Simulation summary

crystal, system, theory, remark, result
polar-face SiO2/4H-SiC structure with one Si atom near the interface replaced by C, "1.4 Å into the 4H-SiC from interface 2, the C face, (000-1), of 4H-SiC against SiO2, at a site bonded to 4 C", r²SCAN, one site in one model; a metastable level in HSE06; includes a wider rearrangement of the stack; the same calculation in HSE06 missed its lab check, defect level (+2/+1) above E_V of 4H-SiC 0.66 eV
interstitially incorporated H close to where the Al2O3 film meets the 4H-SiC(0001) substrate, "2.5 Å into the 4H-SiC from interface 1, the Si face, (0001), of 4H-SiC against Al2O3, bonded to 1 C + 1 Si at charge +1, bonded to 3 Si at charge -1", TASK, one site in one model; its depth differs with its charge; the same calculation in HSE06 missed its lab check, defect level (+1/-1) above E_V of 4H-SiC 1.71 eV